ωB97M-V/SMD//B3LYP-D4 run on reaction of Si(OH)3-OH with the HF2⁻ ion in water that breaks the Si-O bond, 4 additional explicit water molecules, 1 M etchant, associative mechanism (remark: this method missed its lab check) finished: Gibbs energy barrier at 25 °C (largest rise from the reactants or any minimum reached first) = 48.7 kJ/mol, log10 of the Eyring rate per bond in s⁻¹ (25 °C, 1 mol/L of etchant) = 4.3, log10 of the second-order Eyring rate constant per bond in L mol⁻¹ s⁻¹ (25 °C, dilute limit) = 4.3
LC-ωPBE-D3(BJ)/SMD//B3LYP-D4 run on aqueous cleavage of the Si-O bond of SiF-O at a corner of the cube Si8O12, whose other corners bear H (a cluster model of SiO2) by water, competing associative path, not the lowest found, 3 extra explicit waters, pure water (remark: this method missed its lab check) finished: Gibbs energy barrier at 25 °C (largest rise from the reactants or any minimum reached first) = 63.7 kJ/mol
r2SCAN-D4/SMD//B3LYP-D4 run on Ga–N bond-breaking reaction of the GaN model cluster Ga(OH)2(H2O)-NHGa(OH)2(H2O) with AcOH in water, with 3 extra explicit water molecules and 1 M etchant, route where the new group first attaches to the metal (remark: this method missed its lab check; the metal has fewer neighbors than in many solids, so may react far more easily than its film; the metal may hold too few waters; ωB97M-V's barriers on metals are below measured ones; forms with a further bridge, which can be much lower, were left out) finished: Gibbs energy barrier at 25 °C (largest rise from the reactants or any minimum reached first) = 53.5 kJ/mol, log10 of the Eyring rate per bond in s⁻¹ (25 °C, 1 mol/L of etchant) = 3.4
r2SCAN-D4/SMD//B3LYP-D4 run on Si–Ge bond cleavage in SiH(GeH3)2-GeH3 (SiGe cluster model) by HF2⁻ and NH4⁺ in aqueous solution, associative alternative to the most favorable pathway found, 1 M etchant as a preformed complex, 3 added explicit waters (remark: this method missed its lab check; ωB97M-V's barriers for Ge and SiGe are far above those from measured etch rates) finished: Gibbs energy barrier at 25 °C (largest rise from the reactants or any minimum reached first) = 94.1 kJ/mol
PBE0-D3(BJ)/SMD//B3LYP-D4 run on reaction of the F⁻ anion with SiF3–NHCH3 (model compound for SiCN) that cleaves the Si–N linkage in water, 3 additional explicit water molecules, 1 M etchant, associative mechanism (remark: this method missed its lab check; ωB97M-V's Si-N barriers are far below those from measured etch rates) finished: Gibbs energy barrier at 25 °C (largest rise from the reactants or any minimum reached first) = 44.2 kJ/mol, log10 of the Eyring rate per bond in s⁻¹ (25 °C, 1 mol/L of etchant) = 5.1
PBE0-D3(BJ)/SMD//B3LYP-D4 run on aqueous cleavage of the Si-H bond of SiH-H on an edge of a ten-atom cage cut from silicon and capped with H, as on a (100) face (a cluster model of silicon) by water (helped by H3PO4), 3 additional explicit water molecules, 1 M etchant, direct pathway without adduct formation (remark: this method missed its lab check) finished: Gibbs energy barrier at 25 °C (largest rise from the reactants or any minimum reached first) = 131.6 kJ/mol, log10 of the Eyring rate per bond in s⁻¹ (25 °C, 1 mol/L of etchant) = -10.3
PBE0-D3(BJ)/SMD//B3LYP-D4 run on cleavage of the Si–H bond in the Si(SiH3)3–H cluster model of silicon by F⁻ in aqueous solution, 4 additional explicit water molecules, 1 M etchant, associative mechanism (remark: this method missed its lab check) finished: Gibbs energy barrier at 25 °C (largest rise from the reactants or any minimum reached first) = 121.8 kJ/mol, log10 of the Eyring rate per bond in s⁻¹ (25 °C, 1 mol/L of etchant) = -8.5
PBE0-D3(BJ)/SMD//B3LYP-D4 run on cleavage of the SiH-Si backbond by NH2O⁻ in water at a corner of the H-capped Si10 cage model of Si(111), 3 additional explicit water molecules, 1 M etchant, associative mechanism (remark: this method missed its lab check) finished: Gibbs energy barrier at 25 °C (largest rise from the reactants or any minimum reached first) = 81.5 kJ/mol, log10 of the Eyring rate per bond in s⁻¹ (25 °C, 1 mol/L of etchant) = -1.5
PBE0-D3(BJ)/SMD//B3LYP-D4 run on aqueous cleavage of the Si-O bond of Si(OH)3-OC2H5 (a cluster model of deposited SiO2) by H3PO4, 3 additional explicit water molecules, 1 M etchant, associative mechanism (remark: this method missed its lab check) finished: Gibbs energy barrier at 25 °C (largest rise from the reactants or any minimum reached first) = 56.4 kJ/mol, log10 of the Eyring rate per bond in s⁻¹ (25 °C, 1 mol/L of etchant) = 2.9
LC-ωPBE-D3(BJ)/SMD//B3LYP-D4 run on aqueous cleavage of the Si-O bond of Si(OSi(OH)3)F2-OSi(OH)3 (a cluster model of SiO2) by water (helped by H3PO4), 3 additional explicit water molecules, 1 M etchant, associative mechanism (remark: this method missed its lab check) finished: Gibbs energy barrier at 25 °C (largest rise from the reactants or any minimum reached first) = 49.3 kJ/mol, log10 of the Eyring rate per bond in s⁻¹ (25 °C, 1 mol/L of etchant) = 4.2
r2SCAN-D4/SMD//B3LYP-D4 run on the aqueous cleavage of the Si-Si bond of Si(OH)3-SiH(SiH3)2 (a cluster model of silicon) by water, 3 further explicit waters, in pure water, associative path (remark: this method missed its lab check) finished: Gibbs energy barrier at 25 °C (largest rise from the reactants or any minimum reached first) = 74.2 kJ/mol, log10 of the Eyring rate per bond in s⁻¹ (25 °C, in pure water) = -0.2
ωB97M-V/C-PCM//B3LYP-D4 run on the aqueous oxidation of the Si-P bond of SiH2(OH)-PH2 (a cluster model of phosphorus-doped silicon) by H2O2 with F⁻, 3 further explicit waters, etchant at 1 mol/L, its parts already together, multistep oxidation (remark: this method missed its lab check) finished: Gibbs energy barrier at 25 °C (largest rise from the reactants or any minimum reached first) = 75.3 kJ/mol, log10 of the Eyring rate per bond in s⁻¹ (25 °C, 1 mol/L of preassociated etchant) = -0.4
LC-ωPBE-D3(BJ)/SMD//B3LYP-D4 run on F⁻-induced Ge-Si bond rupture with NH4⁺ present in the GeH(SiH3)2-SiH3 cluster model of SiGe in aqueous media, 1 M pre-complexed etchant, +3 explicit H2O, direct reaction, no adduct formed (remark: this method missed its lab check; ωB97M-V's barriers for Ge and SiGe are far above those from measured etch rates) finished: Gibbs energy barrier at 25 °C (largest rise from the reactants or any minimum reached first) = 191.8 kJ/mol, log10 of the Eyring rate per bond in s⁻¹ (25 °C, 1 mol/L of preassociated etchant) = -20.8
ωB97M-V/SMD//B3LYP-D4 run on the aqueous cleavage of the Zr-O bond of Zr(OH)3-OSi(OH)3 (a cluster model of a silicate of Zr) by HF with H3O⁺, 3 further explicit waters, etchant at 1 mol/L, its parts already together, a path on which the metal first binds the new group (remark: this method missed its lab check; the metal has fewer neighbors than in many solids, so may react far more easily than its film; the metal may hold too few waters; ωB97M-V's barriers on metals are below measured ones; forms with a further bridge, which can be much lower, were left out) finished: Gibbs energy barrier at 25 °C (largest rise from the reactants or any minimum reached first) = 56.2 kJ/mol, log10 of the Eyring rate per bond in s⁻¹ (25 °C, 1 mol/L of preassociated etchant) = 3.0
PBE0-D3(BJ)/SMD//B3LYP-D4 run on Hf(OH)3–OHf(OH)3 + H2O (aqueous Hf–O cleavage, HfO2 cluster model), in water alone, 1 additional explicit solvent water, hydrolytic cleavage (remark: this method missed its lab check; the metal has fewer neighbors than in many solids, so may react far more easily than its film; the metal may hold too few waters; ωB97M-V's barriers on metals are below measured ones; forms with a further bridge, which can be much lower, were left out) finished: Gibbs energy barrier at 25 °C (largest rise from the reactants or any minimum reached first) = 37.4 kJ/mol, log10 of the Eyring rate per bond in s⁻¹ (25 °C, in pure water) = 6.2
LC-ωPBE-D3(BJ)/SMD//B3LYP-D4 run on the aqueous cleavage of the Ga-N bond of Ga(OH)F(H2O)-NHGa(OH)2(H2O) (a cluster model of GaN) by H2O2 (keeping its O-O bond), 3 further explicit waters, etchant at 1 mol/L, a path on which the metal first binds the new group (remark: this method missed its lab check; the metal has fewer neighbors than in many solids, so may react far more easily than its film; the metal may hold too few waters; ωB97M-V's barriers on metals are below measured ones; forms with a further bridge, which can be much lower, were left out) finished: Gibbs energy barrier at 25 °C (largest rise from the reactants or any minimum reached first) = 77.0 kJ/mol, log10 of the Eyring rate per bond in s⁻¹ (25 °C, 1 mol/L of etchant) = -0.7
PBE0-D3(BJ)/SMD//B3LYP-D4 run on aqueous cleavage of the Si-O bond of Si(CH=CH2)(CH3)2-OSiH3 (a cluster model of a silylated oxide or low-k film) by water, competing associative path, not the lowest found, 3 extra explicit waters, pure water (remark: this method missed its lab check) finished: Gibbs energy barrier at 25 °C (largest rise from the reactants or any minimum reached first) = 137.5 kJ/mol
ωB97M-V/C-PCM//B3LYP-D4 run on the aqueous cleavage of the Si-N bond of Si(OPO(OH)2)(OH)2-NHSiH3 (a cluster model of nitride in phosphoric acid) by HF with H3PO4, 3 further explicit waters, etchant at 1 mol/L, its parts already together, an alternative to the lowest path found, associative path (remark: this method missed its lab check; ωB97M-V's Si-N barriers are far below those from measured etch rates) finished: Gibbs energy barrier at 25 °C (largest rise from the reactants or any minimum reached first) = 42.8 kJ/mol
ωB97M-V/C-PCM//B3LYP-D4 run on aqueous-phase Si–H bond scission by H2O with H3PO4 assistance in the Si model cluster Si(SiH3)2(OH)-H, with 3 extra explicit water molecules and 1 M etchant, via a direct route with no adduct, other than the lowest route identified (remark: this method missed its lab check) finished: Gibbs energy barrier at 25 °C (largest rise from the reactants or any minimum reached first) = 117.8 kJ/mol
ωB97M-V/SMD//B3LYP-D4 run on the aqueous cleavage of the Si-O bond of Si(CH3)(OH)2-OH (a cluster model of a low-k organosilicate) by water (helped by H3PO4), 3 further explicit waters, etchant at 1 mol/L, associative path (remark: this method missed its lab check) finished: Gibbs energy barrier at 25 °C (largest rise from the reactants or any minimum reached first) = 83.2 kJ/mol, log10 of the Eyring rate per bond in s⁻¹ (25 °C, 1 mol/L of etchant) = -1.8, log10 of the second-order Eyring rate constant per bond in L mol⁻¹ s⁻¹ (25 °C, dilute limit) = -1.8
PBE0-D3(BJ)/SMD//B3LYP-D4 run on Ti–N bond breaking by HF(aq) aided by H3O⁺(aq) at an oxidized titanium nitride surface (cluster model: Ti(OH)3-NH2), 1 M preassembled etchant plus 3 more explicit water molecules, initial binding of the incoming ligand at the metal, not the lowest channel identified (remark: this method missed its lab check; the metal has fewer neighbors than in many solids, so may react far more easily than its film; the metal may hold too few waters; ωB97M-V's barriers on metals are below measured ones) finished: Gibbs energy barrier at 25 °C (largest rise from the reactants or any minimum reached first) = 39.9 kJ/mol
PBE0-D3(BJ)/SMD//B3LYP-D4 run on Zn(OH)(H2O)2-OIn(OH)2(H2O) + HF2⁻ reaction in water (Zn-O cleavage, cluster model of In, Ga, Zn or Sn oxide, e.g. IGZO, ITO), with 3 extra explicit water molecules and 1 M etchant, route where the new group first attaches to the metal (remark: this method missed its lab check; the metal has fewer neighbors than in many solids, so may react far more easily than its film; the metal may hold too few waters; ωB97M-V's barriers on metals are below measured ones; forms with a further bridge, which can be much lower, were left out) finished: Gibbs energy barrier at 25 °C (largest rise from the reactants or any minimum reached first, even off the path) = 35.5 kJ/mol, log10 of the Eyring rate per bond in s⁻¹ (25 °C, 1 mol/L of etchant) = 6.6
ωB97M-V/C-PCM//B3LYP-D4 run on the aqueous cleavage of the Si-N bond of SiH(OH)2-NHSiH3 (a cluster model of silicon nitride) by HF2⁻ with NH4⁺, 3 further explicit waters, etchant at 1 mol/L, its parts already together, associative path (remark: this method missed its lab check; ωB97M-V's Si-N barriers are far below those from measured etch rates) finished: Gibbs energy barrier at 25 °C (largest rise from the reactants or any minimum reached first) = 57.3 kJ/mol, log10 of the Eyring rate per bond in s⁻¹ (25 °C, 1 mol/L of preassociated etchant) = 2.8
ωB97M-V/SMD//B3LYP-D4 run on acid hydrolysis of the Si–O bond in the SiO2 cluster model SiF3-OSi(OH)3 by aqueous H3O⁺, 1 further explicit water, [etchant] = 1 M, associative path, not the lowest found (remark: this method missed its lab check; with so few waters the barrier may be far off) finished: Gibbs energy barrier at 25 °C (largest rise from the reactants or any minimum reached first) = 105.2 kJ/mol
LC-ωPBE-D3(BJ)/SMD//B3LYP-D4 run on In–O bond cleavage in In(OH)2(H2O)-OIn(OH)2(H2O) (a cluster model of In2O3) by HF together with H3O⁺ in aqueous solution, via initial addition of the incoming ligand to the metal, 1 M etchant as a preformed complex, 3 added explicit waters (remark: this method missed its lab check; a structure keeps a stray imaginary mode; the metal has fewer neighbors than in many solids, so may react far more easily than its film; the metal may hold too few waters; ωB97M-V's barriers on metals are below measured ones; forms with a further bridge, which can be much lower, were left out) finished: Gibbs energy barrier at 25 °C (largest rise from the reactants or any minimum reached first) = 43.6 kJ/mol, log10 of the Eyring rate per bond in s⁻¹ (25 °C, 1 mol/L of preassociated etchant) = 5.2
ωB97M-V/C-PCM//B3LYP-D4 run on aqueous oxidation of the Si-Si bond of SiH-Si under the dimer of a nine-atom cage cut from Si(100) and capped with H (a cluster model of silicon) by peracetic acid, explicit solvation by 3 further H2O, 1 mol/L etchant, a pathway other than the lowest identified, oxidation proceeding in one step (remark: this method missed its lab check) finished: Gibbs energy barrier at 25 °C (largest rise from the reactants or any minimum reached first) = 128.2 kJ/mol
PBE0-D3(BJ)/SMD//B3LYP-D4 run on hydrolysis of the Si–O bond of Si(CH3)F2-OSiH3 (a low-k organosilicate cluster model) in aqueous solution, competing associative path, not the lowest found, 3 extra explicit waters, pure water (remark: this method missed its lab check) finished: Gibbs energy barrier at 25 °C (largest rise from the reactants or any minimum reached first) = 72.7 kJ/mol
LC-ωPBE-D3(BJ)/SMD//B3LYP-D4 run on aqueous cleavage of the Hf-O bond in Hf(OH)3-OY(OH)2(H2O) (cluster model of doped or mixed HfO2) by HF with H3O⁺, via initial addition of the incoming ligand to the metal, 1 M etchant as a preformed complex, 3 added explicit waters (remark: this method missed its lab check; the metal has fewer neighbors than in many solids, so may react far more easily than its film; the metal may hold too few waters; ωB97M-V's barriers on metals are below measured ones; forms with a further bridge, which can be much lower, were left out) finished: Gibbs energy barrier at 25 °C (largest rise from the reactants or any minimum reached first) = 48.6 kJ/mol, log10 of the Eyring rate per bond in s⁻¹ (25 °C, 1 mol/L of preassociated etchant) = 4.3
r2SCAN-D4/SMD//B3LYP-D4 run on aqueous cleavage of the Si-O bond of Si(C(CH3)3)(CH3)2-OSiH3 (a cluster model of a silylated oxide or low-k film) by OH⁻, 3 additional explicit water molecules, 1 M etchant, associative mechanism (remark: this method missed its lab check) finished: Gibbs energy barrier at 25 °C (largest rise from the reactants or any minimum reached first) = 90.5 kJ/mol, log10 of the Eyring rate per bond in s⁻¹ (25 °C, 1 mol/L of etchant) = -3.1
ωB97M-V/C-PCM//B3LYP-D4 run on breaking of the Y-O bond by H3PO4(aq) in yttrium silicate modeled as the cluster Y(OH)2(H2O)-OSi(OH)3, extra explicit H2O: 3, etchant: 1 mol/L, path: alternative to lowest found, mechanism: metal binds incoming group first (remark: this method missed its lab check; the metal has fewer neighbors than in many solids, so may react far more easily than its film; the metal may hold too few waters; ωB97M-V's barriers on metals are below measured ones; forms with a further bridge, which can be much lower, were left out) finished: Gibbs energy barrier at 25 °C (largest rise from the reactants or any minimum reached first) = 51.9 kJ/mol
ωB97M-V/SMD//B3LYP-D4 run on aqueous cleavage of the B-O bond of B(OH)F-OSi(OH)3 (a cluster model of borosilicate glass) by OH⁻ with N(CH3)4⁺, with 3 extra water molecules treated explicitly, 1 mol L⁻¹ preassembled etchant, via an associative pathway (remark: this method missed its lab check) finished: Gibbs energy barrier at 25 °C (largest rise from the reactants or any minimum reached first) = 56.6 kJ/mol, log10 of the Eyring rate per bond in s⁻¹ (25 °C, 1 mol/L of preassociated etchant) = 2.9
LC-ωPBE-D3(BJ)/SMD//B3LYP-D4 run on the aqueous cleavage of the Si-N bond of Si(CH3)(NH2)2-NHSiH3 (a cluster model of SiCN) by H3PO4 with H3O⁺, 3 further explicit waters, etchant at 1 mol/L, its parts already together, associative path (remark: this method missed its lab check; probably overstates the barrier, as another protonated group would leave first; ωB97M-V's Si-N barriers are far below those from measured etch rates) finished: Gibbs energy barrier at 25 °C (largest rise from the reactants or any minimum reached first) = 46.8 kJ/mol, log10 of the Eyring rate per bond in s⁻¹ (25 °C, 1 mol/L of preassociated etchant) = 4.6